First-principles data

Calculations on the reaction SiH2I2* → SiH2I* + I* on Si-terminated C54-TiSi2(111) precovered with 10.3 Cl per nm² (1.36 nm² cell) with optB88-vdW//rev-vdW-DF2 (remark: the same calculation in rev-vdW-DF2 missed its lab check on clean surfaces' barriers; the layer has a lower arrangement that the search missed; the barrier may be too high, as the path starts above the reactants' lowest state; the surface itself rearranges; counts from the reactant's rearranged layer; the top may be too high, as its layer is in a higher form than the reactant's; may include a further rebuilding of the surface; the clean surface was searched harder than the layer; no saddle was found on the path; it binds differently on the clean surface) yield an E_top − E_top(clean surface) for the proposed reaction path, both vs. gas phase of 1.88 eV.